Crystal  Case  Functional  Remark  Result
OH* → H* + O* on C-precovered Rh(211) (7.5 C/nm²)  A = 1.07 nm²  harmonic transition-state theory on r²SCAN+rVV10//rev-vdW-DF2  the same calculation in rev-vdW-DF2 missed its lab check on clean surfaces' barriers; the surface itself rearranges; the search may have missed a lower arrangement of the layer; may include a further rebuilding of the surface; the slab's lower magnetic state isn't used  log10 of the forward rate constant in s⁻¹ (200 °C) -0.1; log10 of the forward rate constant in s⁻¹ (300 °C) 2.1; log10 of the forward rate constant in s⁻¹ (400 °C) 3.7; log10 of the backward rate constant in s⁻¹ (300 °C, per site at unit coverages) 1.8
dissociation of adsorbed HCOOH into COOH* and H* on Ru(10$\bar{1}$5) bearing 2.2 trimethylenemethane per nm²  1.35 nm² cell, tmm: trimethylenemethane  harmonic transition-state theory on rev-vdW-DF2  this method missed its lab check on clean surfaces' barriers; the layer rearranges into a lower form than its reference; an adsorbed state may be short-lived; the layer has a lower arrangement that the search missed; the barrier may be too high, as the path starts above the reactants' lowest state; counts from the reactant's rearranged layer; the top may be too high, as its layer is in a higher form than the reactant's; the search may have missed a lower arrangement of the layer  log10 of the forward rate constant in s⁻¹ (200 °C) 7.8; log10 of the forward rate constant in s⁻¹ (300 °C) 8.7; log10 of the forward rate constant in s⁻¹ (400 °C) 9.4